{"compound": "NiPd5(102)", "space_group": "P4/mmm", "method": "r2SCAN", "E_surf [J/m2]": 1.79}
{"compound": "CdI2-type germanium ditelluride", "method": "r²SCAN+rVV10", "shear modulus [GPa]": 9, "tensile modulus [GPa]": 25}
{"compound": "Ba7EuZr2Ti6O24", "space_group": "R3m", "method": "HSEsol", "V/N [A^3/atom]": 12.9}
{"compound": "BeSi4O9", "space_group": "C2", "method": "HSE06", "formation enthalpy [eV atom⁻¹]": -2.90}
{"compound": "LiSrBiMoO6", "space_group": "R3", "method": "r2SCAN", "electron polaron level below the CBM [eV]": 1.52, "self-trapping energy E_ST for electrons [eV]": 0.77, "self-trapping energy E_ST of an electron polaron on a metal or metalloid atom [eV]": 0.77}
{"compound": "SrLa2O4", "space_group": "Cmcm", "method": "r2SCAN", "density [g/cm³]": 5.86, "ΔE vs. competing phases [meV/atom]": 77, "cohesive energy (E_coh) [eV atom⁻¹]": 6.40}
{"compound": "Tl7RuP8O16F16", "space_group": "C2/m", "method": "r²SCAN+rVV10", "density [g/cm³]": 5.10, "cohesive energy (E_coh) [eV atom⁻¹]": 4.51}
{"compound": "CsPd2Rh2O8", "space_group": "C2/m", "method": "r2SCAN", "V/N [A^3/atom]": 12.4}
{"compound": "W2CoGa", "space_group": "P4/nmm", "method": "r2SCAN", "remark": "the magnetic order is undecided", "maximum on-site magnetic moment [Bohr magnetons]": 1.72, "μ_0M [T]": 0.44, "absolute value of the spin polarization at E_F [%]": 57, "magnetic energy difference ΔE = E_other − E_FM (lowest-energy other order) [meV per magnetic atom]": 4}
{"compound": "TiWO5", "space_group": "C2/m", "method": "r²SCAN+rVV10", "density [g/cm³]": 6.25, "ΔE vs. competing phases [meV/atom]": 67, "cohesive energy (E_coh) [eV atom⁻¹]": 6.65}
{"compound": "Er4BiSb3", "space_group": "Pm-3m", "method": "r2SCAN", "shear modulus [GPa]": 42, "tensile modulus [GPa]": 104}
{"compound": "Tb2ScNi2", "space_group": "R-3", "method": "a learned potential, on a structure that the potential relaxed and DFT didn't", "MLIP-relaxed volume (no DFT relaxation) [A^3/atom]": 20.71, "energy of formation ΔE_f from a machine-learned interatomic potential at the geometry optimized with that potential rather than DFT [eV atom⁻¹]": -0.367, "MLP-predicted formation energy with respect to competing phases for a structure relaxed by the MLP only, without DFT [meV/atom]": 23}
{"compound": "LiCoGa2", "space_group": "Fm-3m", "method": "r²SCAN+rVV10", "formation enthalpy [eV atom⁻¹]": -0.23}
{"compound": "CaSnTeO6", "space_group": "Pna21", "method": "r²SCAN+rVV10", "shear modulus [GPa]": 83, "tensile modulus [GPa]": 210}
{"compound": "Cs2CeO3", "space_group": "Cmc21", "method": "derived from HSE06, and from the study of self-trapping (r²SCAN, with the carrier's self-interaction removed), with any spin-orbit correction", "calculated energy gap, corrected for any spin-orbit coupling, minus the depth of the self-trapped hole (STH) state measured from the VBM [eV]": 2.68}
{"compound": "CsNb3O6", "space_group": "P-62m", "method": "r2SCAN", "V/N [A^3/atom]": 17.2}